Calculated properties

When La2Cu2O5 (Pbam) is calculated with r²SCAN+SOC, the D(E) averaged from about 0.4 eV below to about 0.4 eV above E_F is 0.238 states/eV per atom.
When Si_P in BaScP2O8 (P-3m1) (1 in 6) is calculated with DFT-PBEsol, the substitution energy is 1.86 eV.
We ran SG4 on I_Se (site 6 of 6) in Hf4SSe6Te (P3m1) (1 in 24) and found that its D(E) averaged from about 0.4 eV below to about 0.4 eV above E_F is 0.219 states/eV per atom.
We ran r²SCAN+SOC on GdVO3 (001) (Pnma) (7.9 Å film) (remark: not the ground state; doubtful: it includes the strain energy of another functional's geometry) and found that its γ_surf is 1.53 J/m².
We ran PET-OMAD-S (machine-learned potential) on W substituting for Mo in MoRu2Ni2 (I4mm) (1 in 5) and found that its substitution energy is 0.06 eV.
When a (010)-oriented film of CaMg2Cu2 (about 9 Å thick (on the ordered crystal's own axes), with Hg for the outermost Mg) is calculated with DFT-PBEsol, the mean nearest-neighbour distance is 2.659 Å, the thickness between the outermost atoms is 6.483 Å and the separation between a replacement atom and the closest atom in the rest of the thin film is 2.671 Å.
When YMnGe (001) (P4/nmm) (14.3 Å film) is calculated with DFT-HSE06, the calculated VBM–CBM gap is 0.00 eV.
When Vac_N^{0} (next to 6 Zr) in HfZr3N4 (P-6m2) (32-atom cell) is calculated with r²SCAN+D3(BJ)-ATM, the D(E) averaged from about 0.4 eV below to about 0.4 eV above E_F is 0.297 states/eV per atom.